Computed values

Compound  Case  Functional  Largest angle subtended at Si by Cl and O [°]
gaseous SiCl3(OiPr)⁺  doublet, cation of: trichloro(isopropoxy)silane  ωB97X-D3(BJ)  107